rhombohedral MgSc2Te4 in R-3m by HSE06+D3 → density ρ 5.117 g cm⁻³, avg. NN distance r_NN 2.871 Å, lattice parameter a 4.137 Å, c 41.03 Å, average nearest-neighbor distance at the 6-coordinate Sc site 2.943 Å
tetragonal Mg2HgZn2Se5 in I-4m2, at a pressure of 1.5 GPa by SCAN → volume 25 Å³ per atom
CaHN in Pnma by vdW-DF-cx (remark: doubtful) → electron band mass 0.49 m_0
SrPdIrGe2 in I-4m2 by PET-OMat-S (machine-learned potential) → E_f -0.6 eV per atom
orthorhombic HfTi2CuAu2Al3 in Amm2 by r2SCAN (remark: doubtful) → electron-phonon resistivity at 300 K 106 uOhm cm
Pb4CdSe2Te3 in R3m by PBEsol (remark: doubtful) → κ_lat ⊥ c at room temperature 0.978 W/(m K), lattice thermal conductivity parallel to c (300 K) 0.988 W/(m K)
LiLaPtSn in F-43m by PBEsol → C44 41.92 GPa, ν (Hill average) 0.307, longitudinal wave speed c_L in a polycrystal 3.949 km s⁻¹, isotropic aggregate V_S 2.086 km s⁻¹, Θ_D (elastic) 254.6 K
trigonal Hg2Cd4SeTe5 in P3m1 by r2SCAN → softest optical mode frequency at q = 0 (negative if unstable) 15.42 cm⁻¹
cubic LiHfIrGe in F-43m, +1.5% shear, axes [001] and [110] by PET-MAD-S 1.6 (machine-learned potential) → strain energy 0.857 meV per atom, shear stress 1.258 GPa
tetragonal AgCuAl2S4 in I-4 by PBEsol (remark: without LO-TO splitting) → highest phonon wavenumber at q = 0 (without LO–TO splitting) 446 cm⁻¹
monoclinic ordered ZrTe0.75Se0.25 in C2 by LAK (remark: doubtful: it includes the strain energy of another functional's geometry) → E_f -0.9 eV per atom
monoclinic LiCuGa2Se2S2 in C2, under biaxial strain of +1.2% in the (010) plane by DD-RSH-CAM → computed bandgap energy 3.1 eV
ZrHfNbN3 in P3m1, -1.5% biaxial strain in the (0001) plane by LDA → average DOS within approximately ±0.2 eV of the Fermi level 0.335 states/eV per atom, strain energy 8.173 meV per atom, ⟨σ_∥⟩ (tension positive) -7.649 GPa
Nb2S5 in P21/m by rVV10 → highest Γ-point phonon frequency of the simulation cell 512.4 cm⁻¹
tetragonal ZrTiPd in P4/mmm by HSE06 → compression modulus 140 GPa
tetragonal SrZrPd2 in P4/mmm by PET-OMAD-S (machine-learned potential) → Hill shear modulus 27.21 GPa, modulus of elasticity (Hill average) 72.69 GPa, C11 113.8 GPa, C12 71.85 GPa, C13 43.43 GPa, C33 120.3 GPa